[hybrid DFT (HSE06)] Ti2WSi2 (P4/mbm): energy of formation = -0.7 eV per atom
[WC] Y2NiGe2 (C2/m, no. 12) (remark: doubtful: it includes the strain energy of another functional's geometry): energy of formation = -0.9 eV per atom
[WC] BPSe4 (I-4, no. 82) (remark: doubtful: it includes the strain energy of another functional's geometry): energy of formation = -0.1 eV per atom
[AM05] VPt4 (I4/m) (remark: doubtful: it includes the strain energy of another functional's geometry): energy of formation = -0.4 eV per atom
[DFT (r2SCAN)] Mg6Pt8ZnCd (Cmmm): energy of formation = -0.8 eV per atom
[OFR2] SrMnRhGe2 (I-4m2, no. 119) (remark: doubtful: it includes the strain energy of another functional's geometry): energy of formation = -0.6 eV per atom
[rSCAN] BaCaScTaO6 (F-43m, no. 216): energy of formation = -3.4 eV per atom
[PET-OMat-S (machine-learned potential)] Ti2Nb5Mo (I4/mmm, no. 139): energy of formation = 0.0 eV per atom